Calculated properties

r2SCAN + Landauer transport gives Co at the (10-11)[1-210] symmetric tilt boundary in hexagonal close-packed Ru (dopant on Ru site, 7.6 dopant atoms/nm²) (remark: this method missed its lab check on pure metals' clean boundaries; the functionals differ widely on the added resistance; what a magnetic solute adds depends strongly on the functional; the functionals differ on the solute's moment; may not be converged) an AR_↑ of 0.753 fΩ m² and a spin-down resistance-area product of 0.711 fΩ m².
harmonic transition-state theory on r2SCAN+rVV10//rev-vdW-DF2 gives the reaction Rh(hfac)(CO)2* + O* → Rh(hfac)(CO)* + CO2* on Rh(211) (hfac: hexafluoroacetylacetonate) (remark: the same calculation in rev-vdW-DF2 missed its lab check on barriers; the saddle is only one stage's, and another may be higher; DFT didn't follow the whole path; the slab's lower magnetic state isn't used) a 200 °C forward rate constant per site at unit coverages, log10(k/s⁻¹) of -2.5, a 300 °C forward rate constant per site at unit coverages, log10(k/s⁻¹) of 0.1, a 400 °C forward rate constant per site at unit coverages, log10(k/s⁻¹) of 1.9 and a log10 of the reverse rate constant in s⁻¹ at 300 °C, per site at unit coverages of 1.1.